DFT results

r2SCAN+SOC run on K2MnCl4Br2 (I4/mmm), under biaxial strain of +1.2% in the (001) plane finished: maximum spin magnetic moment on a single atom = 3.134 Bohr magnetons, largest absolute orbital contribution to an atom's magnetic moment = 0.004 Bohr magnetons
HSE06 run on Ba2LaFeO6 (Fm-3m) (remark: not the ground state) finished: maximum spin magnetic moment on a single atom = 2.858 Bohr magnetons